Crystal & Symmetry & Case & Method & Remark & Result \\
\hline
tetragonal Ba-Cd-Pt-Al compound BaCdPt2Al & I-4m2, no. 119 & fixed BaCdPt2In cell & SevenNet-l3i5 (machine-learned potential) & - & softest optical mode frequency at q = 0 (negative if unstable) 28.02 cm⁻¹ \\
trigonal MgPbZnSe3 (magnesium lead zinc selenide) & P3m1, no. 156 & fixed MgHgZnSe3 cell & r²SCANh & - & calculated E_g^dir 1.935 eV \\
Ba2SbBr & R-3m & - & PBEsol & doubtful & static relative permittivity 16.2 \\
trigonal SrFeOsO6 (strontium iron osmium oxide) & P312, no. 149 & - & LDA+U & doubtful & total magnetic moment per atom 0.45 μ_B/atom \\
MgScV2N & P4/mmm & - & PBEsol & without LO-TO splitting & highest phonon wavenumber at q = 0 (without LO–TO splitting) 639 cm⁻¹ \\
CdCN2 & R-3m & - & optB88-vdW & doubtful: it includes the strain energy of another functional's geometry & E_form -0.06 eV atom⁻¹ \\
tetragonal CaHfSb (calcium hafnium antimonide) & P4/nmm, no. 129 & - & WC & - & D(E) averaged from about 0.2 eV below to about 0.2 eV above E_F 0.373 states/eV per atom \\
tetragonal SrHgIn2Ge (strontium mercury indium germanide) & I4mm, no. 107 & - & PBEsol & - & softest optical mode frequency at q = 0 (negative if unstable) 17.50 cm⁻¹ \\
tetragonal Ag3InSb2 (silver indium antimonide) & I4/mmm, no. 139 & - & PBEsol & - & volume per atom 23.0 A^3/atom \\
Hf3ScAg4 & I4mm & - & MACE-MPA-0 (machine-learned potential) & - & C44 76.80 GPa; polycrystalline Poisson's ratio ν (Hill average) 0.309; longitudinal acoustic velocity (polycrystalline average) 4.056 km s⁻¹; transverse wave speed c_T in a polycrystalline solid 2.131 km s⁻¹; θ_D from the mean sound velocity 263.4 K \\
orthorhombic bromosilane & Cmc21, no. 36 & - & GW (G0W0 from PBE) & - & calculated band gap 7.57 eV \\
tetragonal Zr-Cd compound Zr4Cd & I4/mmm, no. 139 & - & PBEsol & without LO-TO splitting & highest phonon wavenumber at q = 0 (without LO–TO splitting) 199 cm⁻¹ \\
CdAl2GeSbAs3 & Cm & - & WC & - & average electron effective mass 0.05 m_e \\
orthorhombic La-Pt-Ga compound La2PtGa & Amm2, no. 38 & - & PBEsol & - & polycrystalline Poisson's ratio ν (Hill average) 0.424; longitudinal acoustic velocity (polycrystalline average) 3.114 km s⁻¹; transverse wave speed c_T in a polycrystalline solid 1.134 km s⁻¹; θ_D from the mean sound velocity 130.5 K \\
cubic Ir-Co compound Ir3Co & Pm-3m, no. 221 & fixed Ir3Rh cell & HSE06 & - & calculated band gap 0.00 eV \\
monoclinic La2Al2SeS3 & Pm, no. 6 & - & PBEsol & doubtful: the cell and its end members may not have kept one structure & mixing enthalpy with respect to Pmn21 LaAlSe2 and Pmn21 LaAlS2 6.451 meV atom⁻¹ \\